Computed values

| compound | system | functional | remark | result |
|---|---|---|---|---|
| TMS-functionalized α-cristobalite SiO2(101) with 2.4 O-TMS and 2.4 OH per nm² | N atom (in a molecule with no bond to the surface; bonded to 2 H and C; accepting an H bond from O, donating 2 H bonds to O) of intact adsorbed aniline, coverage 0.61 per nm² | HSE06 ΔSCF on r2SCAN+rVV10 geometries | not checked against measurements; one of several forms of this termination | core-level N 1s binding-energy shift (relative to N bonded to 2 H and C in gaseous aniline) -1.33 eV |
| β-Si3N4 | Pt-on-Si substitution, charge 0, atom: N with 3 Si at 1.78 to 1.81 Å and 1 Pt at 2.45 Å, 2.5 Å from the defect | r2SCAN ΔSCF | such values missed their lab check | core-level N 1s binding-energy shift (relative to the same site in the perfect crystal) 0.91 eV; core-level N 1s binding-energy shift (relative to the mean over N's sites in the perfect crystal) 1.01 eV; initial-state part of the N 1s shift (relative to the same site in the perfect crystal) 1.48 eV; final-state (screening) part of the N 1s shift (relative to the same site in the perfect crystal) -0.57 eV |